| Formula | Symmetry | Method | Bulk modulus [GPa] | measured |
|---|---|---|---|---|
| Pd5Cu2Si | Pbam | r²SCAN | 180 | - |
| TiSiAs | P4/nmm | r²SCAN | 135 | - |
| Sr2CuAsTe | P63/mmc | r²SCAN | 49 | - |
| Rb2La2Ta2O9 | P4/mmm | r²SCAN | 75 | - |
| YScSeS2 | Pnma | r²SCAN | 71 | - |
| ScCu2Ga | P4/mmm | r²SCAN | 103 | - |
| ZrAu | P4/nmm | LDA | 155 | - |
| sodium niobium oxide | R3c | r2SCAN+rVV10 | 126 | NaNbO3 (Pbcm): bulk modulus 157.5 GPa (298 K) |
| CsNd12Co12Si12 | Cmmm | r2SCAN+rVV10 | 28 | - |
| TlUO3 | Pm-3m | r²SCAN | 148 | - |
| lithium monoboride | R-3m | r2SCAN+D4 | 39 | LiB (P63/mmc): bulk modulus 48 GPa |
| KTlLa4O4Te3 | P4/mmm | r²SCAN | 42 | - |
| ScMgSbTe | P4/mmm | r²SCAN | 60 | - |
| InAl2Sb3 | P63mc | r2SCAN+rVV10 | 53 | - |
| Pd6Cu4Au6B | Im-3m | r²SCAN | 165 | - |
| Mn8CoNiPt6 | Cmmm | r²SCAN | 169 | - |